First-principles data

rev-vdW-DF2//r2SCAN+rVV10 predicts that the reaction In* + 3 F* + SiH4(g) → In vacancy + InHF2(g) + SiH3F(g) at a top In atom (originally bonded to 6 F) on InF₃(011̄2) (1.17 nm² slab cell) (remark: r2SCAN+rVV10 missed its lab check on which materials etch) has a net reaction energy per atom removed of 3.23 eV. transition-state theory with Eckart tunneling on PBE0-D3(BJ)//ωB97X-D3(BJ) predicts that the gas-phase protolysis PtCl2(CO)2 + CH3CH(CH3)OH → Pt(CH3CH(CH3)O)Cl(CO)2 + HCl (remark: the same calculation in ωB97M-V missed its lab check on rates) has a log10 rate constant (cm3 molecule-1 s-1, 100 °C, high-P limit) of -28.4, a log10 rate constant (cm3 molecule-1 s-1, 200 °C, high-P limit) of -25.7, a log10 rate constant (cm3 molecule-1 s-1, 300 °C, high-P limit) of -24.0 and a log10 rate constant (cm3 molecule-1 s-1, 400 °C, high-P limit) of -22.8. CCSD(T)//ωB97X-D3(BJ) gives the gas-phase dissociative electron attachment e⁻ + GeHMe2Cl → GeHMe2⁻ + Cl (remark: not checked against measurements) a thermodynamic energy threshold E_thr at 0 K of 3.09 eV. optB88-vdW//rev-vdW-DF2 gives Rh(s) growth from the gas-phase reactants RhH(CO)₄ + 2 H₂O₂ with 4 CO₂ and 5/2 H₂ as gaseous by-products (remark: this method missed its lab check, putting depositions too far uphill) a ΔEel for the reaction of -7.67 eV, a reaction free energy at 200 °C with each gas at 1 bar of -9.61 eV, a reaction free energy at 300 °C with each gas at 1 bar of -9.94 eV and a reaction free energy at 400 °C with each gas at 1 bar of -10.26 eV. harmonic transition-state theory on r2SCAN+rVV10//rev-vdW-DF2 gives the elementary step C₂H₅* → CH₃* + CH₂* over the Si termination of C49-TiSi₂(021) indexed with a < c < b (remark: the same calculation in rev-vdW-DF2 missed its lab check on barriers) a log10 k_fwd (s⁻¹) at 200 °C of -9.1, a log10 k_fwd (s⁻¹) at 300 °C of -5.1, a log10 k_fwd (s⁻¹) at 400 °C of -2.3 and a common logarithm of the rate constant of the back reaction in s⁻¹ per site, at 300 °C and unit coverages of -7.1. r2SCAN + dilute-defect thermodynamics gives interstitial Li in Al3Li [Pm-3m] (in an open site, not as a dumbbell, lowest such form found) (remark: not checked against measurements) an effective formation energy at 300 °C in the stoichiometric crystal of 2.27 eV, an apparent defect formation energy at 300 °C, 0.2 at.% excess Al of 2.35 eV and an apparent defect formation energy at 300 °C, 0.2 at.% excess Li of 2.19 eV. r2SCAN predicts that an O atom (of a hydroxyl; neighbours Ga at 1.88 Å (which has 4 O), In at 2.17 Å (5 O); H at 0.977 Å; 0.98 Å from the defect) at interstitial H (charge +1; as a hydroxyl; nearest metals Ga at 2.3 Å, Zn at 2.5 Å, In at 2.6 Å, Ga at 2.8 Å and Zn at 3.4 Å) in a-InGaZnO₄ (low density, 5.24 g/cc) (remark: not checked against measurements; a learned potential made the glass; includes a lasting rearrangement of the glass; without the cell's charged background, about 0.2 eV higher per unit of positive charge; with the core hole its sign may differ) has an initial-state oxygen 1s core-electron binding energy minus its mean value in the film without defects of 1.09 eV and an initial-state oxygen 1s core-electron binding energy minus that of the same atom without the defect of 1.25 eV. unimolecular rate theory on ωB97M-V//PBE0-D3(BJ) gives gaseous WO2F (10 Pa in 100 Pa of N2) (remark: this method missed its lab check on main-group rates; spin-contaminated) a log10 of the upper limit to the total single-step unimolecular decomposition rate in s⁻¹ at 100 °C of -69.8, a log10 of the upper limit to the total single-step unimolecular decomposition rate in s⁻¹ at 200 °C of -52.2, a log10 of the upper limit to the total single-step unimolecular decomposition rate in s⁻¹ at 300 °C of -40.9 and a log10 of the upper limit to the total single-step unimolecular decomposition rate in s⁻¹ at 400 °C of -32.9. r2SCAN gives F trapped at a vacancy of Si in RuSi [Pm-3m] (F next to 8 Ru and 6 Si, including the vacancy's formation, F taken from F2 gas, removed Si referred to the pure element) (remark: not checked against measurements) a solution energy without ZPE correction of -0.20 eV and a zero-point-corrected energy of solution ΔE_sol of -0.20 eV. HSE06 ΔSCF on r2SCAN+rVV10 geometries gives an N atom (in a molecule with no bond to the surface; bonded to H, C and Si; accepting an H bond from O) of intact adsorbed SiH2(NHtBu)2 on a-SiO₂ functionalized with OH at 4.1 groups/nm² (coverage = 0.69/nm2) (remark: its lab check passed, but had no case like this; one small patch, and a learned potential made the glass; the surface is metastable, as it has a lower form) a N 1s binding energy (referenced to the vacuum level of the adsorbate-free surface, calibrated to one measured line) of 404.00 eV. TASK on r2SCAN+rVV10 geometries predicts that a shorted capacitor of monoclinic (P21/c) HfO2 (001) between Si-ended CoSi2(001) electrodes (8 cation planes thick, clamped to the polar phase's lattice, twofold axis a along the polar phase's long axis, fluorite-type CoSi2 strained to fit the film, abrupt single-domain model) (remark: not checked against measurements; the electrode is strained by up to 5.6%) has a strength of the electric field in the film perpendicular to its plane of 0.0 MV/cm. rev-vdW-DF2 predicts that the dissociation of SiI₃OCH(CH₂N(CH₃)₂)(CH₃)* into dmap* and SiI₃* on the Si-terminated NiSi₂(111) surface (dmap: 1-dimethylamino-2-propoxide) (remark: this method missed its lab check; only an estimate, as no saddle converged) has an activation energy (Ea) relative to the adsorbed reactant state of 0.09 eV and a saddle-point energy with respect to the gaseous reactant of -1.28 eV.